Calculated properties

an extra Ar atom in amorphous Ta36Si14N50 (in one cell, at the most stable site, with nearby atoms N 2.59, N 2.64, N 2.68, N 2.70, Ta 2.85, Si 2.87, N 2.88, N 2.90, Ta 2.93, N 2.95, Si 2.97, Ta 3.12, Ta 3.16, Ta 3.41 Å away) was studied in r2SCAN meta-GGA (remark: a learned potential made the glass), where its vibration frequency of the softest of the three argon modes in a static host equals 223 cm^-1, its vibrational wavenumber of Ar in the frozen host (intermediate of three modes) equals 255 cm^-1 and its Ar vib. freq. (highest of 3, fixed host) equals 279 cm^-1.